Calculated properties

When AlGaTeSSe (Pc, no. 7) (+2.25% [100]/[010] shear strain) is calculated with DFT (r2SCAN), the hole conductivity effective mass (directional harmonic mean) is 0.565 m_e, the E_strained − E_unstrained is 1.178 meV/atom and the shear stress τ is 0.583 GPa.

We ran SCAN on lead iron hydride (Pb2FeH6) (Fm-3m, no. 225) and found that its CBM effective mass is 0.75 m_e.

When Fe2PtGa3 intermetallic (P4/mmm, no. 123) is calculated with DFT (PBEsol), the near-Fermi-level density of states (DOS, window half-width ≈ 0.2 eV) is 0.812 states/eV per atom, the DOS spin polarization near EF is -8.95 % and the maximum local spin moment is 0.057 μB.

We ran vdW-DF2 on YAu4Ag2 intermetallic (I4/mmm, no. 139) (+2% equibiaxial strain in (001)) and found that its near-Fermi-level density of states (DOS, window half-width ≈ 0.2 eV) is 0.478 states/eV per atom.

When GeSi13 (Cm) (at 1 GPa) is calculated with DFT (PBEsol) (remark: doubtful), the CBM effective mass is 0.26 m_e.

We ran vdW-DF2 on HfFeZn4 intermetallic (F-43m, no. 216) and found that its calculated minimum vertical band gap is 0.582 eV.

When ScRhGaAl4 intermetallic (P4/mmm, no. 123) is calculated with PET-OMat-S (machine-learned potential), the lowest optical phonon frequency at Γ (imaginary shown as negative) is 126.7 cm^-1.

When SrBiFeSnO6 (R3) is calculated with DFT (PBEsol) (remark: not the ground state), the C44 is 60.33 GPa, the maximum local spin moment is 3.873 μB, the Hill-averaged Poisson ratio is 0.311, the vL (polycrystal) is 5.420 km s⁻¹, the polycrystalline transverse sound velocity is 2.838 km s⁻¹ and the elastic Debye temperature θD is 403.6 K.